Simulation summary

crystal, space group, case, theory, remark, lowest optical phonon frequency at Γ (imaginary shown as negative) [cm-1]
hexagonal HfMoN2, "P-6m2, No. 187", at a pressure of 6 GPa, MACE-MPA-0 (machine-learned potential), -, 144.7
CrSe2, P63/mmc, -, rVV10, -, 33.32
rhombohedral Si3Sn, "R3m, No. 160", -1.5% [0001] uniaxial strain, PBEsol, -, 67.99
rhombohedral Ag3Br2Cl2Cu, "R-3m, No. 166", -, GFN1-xTB (tight binding), -, 39.20
zinc-blende aluminum phosphide, -, -1.5% [110] uniaxial strain, r2SCAN+D3(BJ), -, 446.3
Be2BiI, P3m1, -, LDA, doubtful, 34.94
B1 scandium nitride, -, +0.5% [001] uniaxial strain, PET-MAD-S 1.6 (machine-learned potential), -, 348.1
Sb2SeTe2, -, two-dimensional (2D) nanosheet, PET-MAD-S 1.6 (machine-learned potential), -, 41.28
tetragonal Al2CuNi, "P4/mmm, No. 123", -, SevenNet-0 (machine-learned potential), doubtful: it relaxed to a cell whose proportions differ from the given one's by over 8%, 69.42
tetragonal AlGa, "P4/mmm, No. 123", at a pressure of 6 GPa, MACE-MPA-0 (machine-learned potential), -, 161.2
beta-yttrium disilicate, "C2/m, No. 12", -, r2SCAN+D3(BJ), -, 110.3
tetragonal O2SnZn, "P4mm, No. 99", -, PBE+D3(BJ), -, 144.6
trigonal MnO6Zn5, "P3m1, No. 156", -, PET-OMat-S (machine-learned potential), -, 47.29
SbAlN2, Pmc21, -, PET-OMat-S (machine-learned potential), -, 88.47
trigonal Ge6Pb2Si3Sn, "P31m, No. 157", "(0001) biaxial strain, ε = -1.6%", PET-OMat-S (machine-learned potential), -, 36.34
trigonal Cd3S2Se, "P3m1, No. 156", -, PBEsol, -, 24.47
cubic As3In4Sb, "P-43m, No. 215", -, PBEsol, doubtful, 44.59
tetragonal Al2KNaTe4, "I422, No. 97", "ε = +3% along [001], all other strain components zero", PBEsol, -, 46.54
hexagonal niobium phosphide, "P-6m2, No. 187", cell parameters taken from MoP, PBEsol, -, 426.9
SeTeV, -, two-dimensional (2D) nanosheet, MACE-MPA-0 (machine-learned potential), -, 95.45
orthorhombic Na2O2Pt, "Immm, No. 71", "(001) biaxial strain, ε = +2.4%", PET-OMAD-S (machine-learned potential), -, 120.4
hexagonal Ga2SSe, "P-6m2, No. 187", "(0001) biaxial strain, ε = -0.5%", PET-OMat-S+D3(BJ) (machine-learned potential), -, 20.63
orthorhombic AlAs6B5, "Amm2, No. 38", -, GFN1-xTB (tight binding), -, -268.9
trigonal magnesium antimonide, "P-3m1, No. 164", +1.6% [0001] uniaxial strain, PET-OMat-S (machine-learned potential), -, 70.87
titanium disulfide, -, two-dimensional (2D) nanosheet, WC, -, 162.3
TiHfCN, P4/mmm, -, optB88-vdW, -, 224.2
trigonal AlAs3In2, "P3m1, No. 156", -, PBE, -, 29.37
tetragonal FeMnPt6, "P4/mmm, No. 123", -, SevenNet-l3i5 (machine-learned potential), -, 39.39
Co2NiSi6, P-3m1, -, SevenNet-0 (machine-learned potential), -, 59.22
tetragonal Ba2O6PbZr, "P4/mmm, No. 123", "(001) biaxial strain, ε = +1.2%", SevenNet-l3i5 (machine-learned potential), -, 51.19
rhombohedral Si5Sn, "R32, No. 155", -, PET-MAD-S 1.6 (machine-learned potential), -, 76.79
hexagonal LaRu3Si2, "P6/mmm, No. 191", "ε = +3% along [0001], all other strain components zero", PBE, -, -55.33